Simulation summary

According to LDA on r2SCAN+rVV10 geometries, a short-circuited Ir(111)/wurtzite Al₀.₆₇Sc₀.₃₃N(0001)/Ir(111) capacitor (8 cation planes thick, ordered alloy with zigzag chains of the rarer cation, fcc Ir strained to fit the film, abrupt single-domain model, polarized from bottom to top, with one N moved from the film's outermost layer into the electrode at the top interface, one per 55 Å², neutral cell) (remark: not checked against measurements) has a N transfer energy from the film into the electrode of 2.91 eV.

At the RPBE on r2SCAN+rVV10 geometries level, (0001)-oriented wurtzite Al₀.₆₇Sc₀.₃₃N between short-circuited tantalum-terminated TaN(111) electrodes (8 cation planes thick, ordered alloy with zigzag chains of the rarer cation, rock-salt TaN strained to fit the film, abrupt single-domain model, polarized from bottom to top, with one N moved from the film's outermost layer into the electrode at the top interface, one per 55 Å², neutral cell) (remark: not checked against measurements; the electrode is strained by up to 5.4%; an electrode reconstructed; the defect may be spread over several sites) shows a N transfer energy from the film into the electrode of 1.99 eV.

According to PBEsol on r2SCAN+rVV10 geometries, a wurtzite AlN(0001) slab between two RhAl(110) contacts held at equal potential (8 cation planes thick, CsCl-type RhAl strained to fit the film, abrupt single-domain model, polarized from bottom to top, with one N moved from the film's outermost layer into the electrode at the bottom interface, one per 83 Å², neutral cell) (remark: not checked against measurements; the electrode is strained by up to 6.4%; an electrode reconstructed) has a N transfer energy from the film into the electrode of 2.47 eV.